- the gas-phase reaction [TiMe4]2 → 2 TiMe4: PBE0-D3(BJ) (remark: not checked against measurements) dissociation enthalpy at 298 K 7.0 kJ/mol, reaction entropy at 298 K and 1 bar 214 J/(mol K)